First-principles data

clean Ru(0001) vs. SiOCH modelled as methylated a-SiO2 with 2.8 Si-CH3/nm² and 1.4 OH/nm², initial uptake of bis(cyclopentadienyl)ruthenium after the inhibitor 3-hexyne (100 Pa; a full layer wherever it stays), P_prec = 10 Pa / transition-state theory on rev-vdW-DF2//r2SCAN+rVV10 (no better than guessing on published processes) (remark: this method missed its lab check on sticking probabilities; first steps on ideal surfaces, not a film's selectivity; one patch of a glass that a learned potential made; the slab may have a lower form; this approach missed its lab check on selectivity; uptake on Ru(0001) is rough; uptake on SiOCH may be too low) / log10 of the uptake rate on Ru(0001) over that on SiOCH (150 °C) -10.1 / log10 of the uptake rate on Ru(0001) over that on SiOCH (250 °C) -9.1 / log10 of the uptake rate on Ru(0001) over that on SiOCH (350 °C) -8.2